Calculated properties

gaseous Rh(CH3N(CH3)NH)Cl2 | ωB97M-V//ωB97X-D3(BJ) | ground-state spin multiplicity 1
gaseous CoCp(C2Me2)⁻, anion of: (2-butyne)(cyclopentadienyl)cobalt | ωB97M-V//ωB97X-D3(BJ) | ground-state spin multiplicity 2
gaseous Mo(N(CH3)2)3(SiHCl2) | ωB97M-V//ωB97X-D3(BJ) | ground-state spin multiplicity 1
gaseous MoH2Cl3 | ωB97M-V//ωB97X-D3(BJ) | ground-state spin multiplicity 2
gaseous Re(CH3O)Cl4 | ωB97M-V//ωB97X-D3(BJ) | ground-state spin multiplicity 3